Simulation summary

P4/nmm Ba2OTe(001) on P213 ZrOS(100) | r2SCAN+rVV10 with HSE06 band edges | VBO (film relative to the substrate): 0.38 eV | CBO (film relative to the substrate): -0.69 eV
P-3m1 Mg3Nb6O11(10-10) with a Pbam PbZrO3(011) overlayer | r2SCAN+rVV10 with HSE06 band edges | VBO (film relative to the substrate): -2.47 eV | CBO (film relative to the substrate): -0.12 eV
F-43m BeTe(110) on Fd-3m Ge(110), fit 2 | r2SCAN+rVV10 with dielectric-dependent hybrid r2SCAN band edges (remark: this method missed its lab check) | VBO (film relative to the substrate): -1.14 eV | CBO (film relative to the substrate): 0.97 eV
F-43m AlAs(110) with an I-42d CuAlSe2(110) overlayer | r2SCAN+rVV10 with dielectric-dependent hybrid r2SCAN band edges | VBO (film relative to the substrate): -0.12 eV
P-3m1 TiS2(0001) with an I4/m Ba2CaWO6(101) overlayer | r2SCAN+rVV10 with HSE06 band edges | VBO (film relative to the substrate): -0.44 eV | CBO (film relative to the substrate): 3.19 eV
Cm InGa3N4(010) [wurtzite (11-20)] with an I-42m Cu2ZnGeSe4(001) overlayer | r2SCAN+rVV10 with HSE06 band edges | VBO (film relative to the substrate): 0.54 eV | CBO (film relative to the substrate): -0.85 eV
Pnma SrHfO3(010) with a Pm-3m SrTiO3(100) overlayer | r2SCAN+rVV10 with HSE06 band edges | VBO (film relative to the substrate): 0.47 eV | CBO (film relative to the substrate): -1.93 eV
I-42d AgInSe2(101) on C2/m CuNbO3(110) | r2SCAN+rVV10 with HSE06 band edges | VBO (film relative to the substrate): 0.85 eV | CBO (film relative to the substrate): -0.51 eV
P21/m HfS3(001) with a Fm-3m RbH(110) overlayer | r2SCAN+rVV10 with HSE06 band edges | VBO (film relative to the substrate): 1.31 eV | CBO (film relative to the substrate): 3.27 eV
Pmc21 AlInN2(010) [wurtzite (10-10)] on Fm-3m PbTe(100) | r2SCAN+rVV10 with HSE06 band edges | VBO (film relative to the substrate): -1.38 eV
P42/mbc PdSe(100) with a P-3m1 Er2O2Se(0001) overlayer | r2SCAN+rVV10 with HSE06 band edges (remark: 4f levels left out) | VBO (film relative to the substrate): 0.21 eV | CBO (film relative to the substrate): 2.28 eV
I-42d AgGaS2(103) with an I-42d CuAlSe2(103) overlayer, coincidence cell 2 | r2SCAN+rVV10 with dielectric-dependent hybrid r2SCAN band edges (remark: not checked against measurements) | VBO (film relative to the substrate): 0.67 eV | CBO (film relative to the substrate): 0.58 eV